Simulation summary

| crystal | symmetry | system | functional | result |
|---|---|---|---|---|
| Cd1 Ge1 Mg1 O6 Sn1 | R3 | on the lattice of MgZnSnGeO6 | PBEsol | mean nearest-neighbor separation 1.944 angstrom; average distance from the Cd site to its 6 nearest neighbors 2.285 angstrom |
| Ba3 O4 Sr1 | Pm3̄m | +4.5% uniaxial strain along [001], other dimensions held | PBE | mean nearest-neighbor separation 2.742 angstrom; shortest O–X distance (X in the first shell) 2.742 angstrom; distance from oxygen to the furthest atom in its first coordination sphere 2.866 angstrom |
| Ge2 Pb1 Si1 | P3m1 | -2.4% uniaxial strain along [1-100], other dimensions held | PBEsol | mean nearest-neighbor separation 2.473 angstrom; shortest Si–X distance (X in the first shell) 2.343 angstrom; distance from silicon to the furthest atom in its first coordination sphere 2.674 angstrom |
| Nb1 O5 Ta1 | P2/m | +1.12% shear strain between [010] and [100] | PBEsol | mean nearest-neighbor separation 1.926 angstrom; shortest Nb–X distance (X in the first shell) 1.898 angstrom; distance from niobium to the furthest atom in its first coordination sphere 2.210 angstrom |
| Mo1 O6 W1 | - | sheet, +2.4% biaxial strain in its plane | PBE | mean nearest-neighbor separation 1.819 angstrom; thickness t measured between outermost atomic centres 6.313 angstrom; distance from tungsten to the furthest atom in its first coordination sphere 1.974 angstrom |
| α-CsCl | Pm3̄m | +1.5% biaxial strain in the (110) plane, other dimensions held | PBE | mean nearest-neighbor separation 3.661 angstrom; shortest Cl–X distance (X in the first shell) 3.661 angstrom; distance from chlorine to the furthest atom in its first coordination sphere 3.697 angstrom |
| Mn1 N1 Nb1 | I4̄m2 | on the lattice of VMnN | PBE | mean nearest-neighbor separation 2.002 angstrom; average distance from the Nb site to its 3 nearest neighbors 2.029 angstrom |
| F4 Mn1 Sr1 | I4/mcm | on the lattice of CaMnF4 | PBE | mean nearest-neighbor separation 2.119 angstrom; average distance from the Sr site to its 8 nearest neighbors 2.415 angstrom |
| Fe2 Si2 Zr1 | I4/mmm | +2.4% biaxial strain in the (001) plane, other dimensions held | PBEsol | mean nearest-neighbor separation 2.401 angstrom; shortest Fe–X distance (X in the first shell) 2.249 angstrom; distance from iron to the furthest atom in its first coordination sphere 2.249 angstrom |
| hexagonal La₂O₂S | - | +2.25% shear strain between [11-20] and [1-100] | PBE | mean nearest-neighbor separation 2.542 angstrom; shortest S–X distance (X in the first shell) 3.033 angstrom; distance from sulfur to the furthest atom in its first coordination sphere 3.069 angstrom |
| cooperite (PtS) | - | +3.6% shear strain between [110] and [001] | r2SCAN | mean nearest-neighbor separation 2.319 angstrom; shortest Pt–X distance (X in the first shell) 2.319 angstrom; distance from platinum to the furthest atom in its first coordination sphere 2.326 angstrom |
| Mo1 N3 Zr2 | P3̄m1 | +2% biaxial strain in the (0001) plane, other dimensions held | PBEsol | mean nearest-neighbor separation 2.248 angstrom; shortest Mo–X distance (X in the first shell) 2.221 angstrom; distance from molybdenum to the furthest atom in its first coordination sphere 2.221 angstrom |